First-principles data

At the r²SCAN level, the point defect In_Ge (5-fold site) in LaIrGe3 (I4mm) (1 in 15) shows a lattice constant a of 4.474 Å, a unit-cell parameter c of 10.14 Å, a mean nearest-neighbor distance dNN of the dopant site of 2.591 Å and a relative change in volume per atom of 1.538 %.

According to PET-OMat-S+D3(BJ) (machine-learned potential), the neutral point defect V_As in In4AsP3 (P-43m) (32-atom cell, from the pure elements) has a ΔEf of 2.1 eV.

According to GGA-PBEsol, the LiAlS2(11-20) surface (P3m1) (5.6 Å film) has a surface formation energy of 0.4 J/m2.

At the SevenNet-l3i5 (machine-learned potential) level, the neutral point defect Ta_W in TaWS2Se2 (P3m1) (24-atom cell, from the pure elements) (remark: doubtful: it includes the strain energy of another functional's geometry) shows a ΔEf of -0.6 eV.

At the vdW-DF2 level, a sheet of TiSnSe4 (P2/m) (4 layers) shows a WF of 6.1 eV.

According to GGA-PBEsol, the point defect Ga_Pb in PbNbO3 (Pm-3m) (1 in 8) (remark: doubtful) has a substitution energy of -0.5 eV.

At the GGA-PBEsol level, the MgHg2(001) surface (C2/m) (6.8 Å film) shows a mean nearest-neighbor separation of 3.016 Å, a z_max − z_min of the slab's atomic positions of 5.157 Å and a minimum distance between any two atoms of 3.002 Å.

According to GGA-PBEsol, Zn2InGa3Te8 (C2) has a density of 5.766 g/cm3, a mean nearest-neighbor separation of 2.649 Å, a lattice constant a of 8.427 Å, a cell length b of 11.94 Å, a unit-cell parameter c of 8.445 Å and a conventional-cell β of 90.01 degrees.

According to mBJ, the point defect Mn_Zn in Zn2SSe (P-4m2) (25% Mn) has a net spin magnetization integrated over the cell of 5 μ_B and a maximum site-projected spin moment of 4.386 μ_B.

According to optB86b-vdW, LiZnPTe4 (I-4) has a computed band gap of 0.4 eV.

According to GGA-PBE, the WAlAs(110) surface (I4mm) (9.3 Å film) (remark: doubtful: it includes the strain energy of another functional's geometry) has a surface formation energy of 1.8 J/m2.

At the MACE-MPA-0 (machine-learned potential) level, Ca3CTe (Pm-3m) shows an E_f of -0.6 eV atom⁻¹.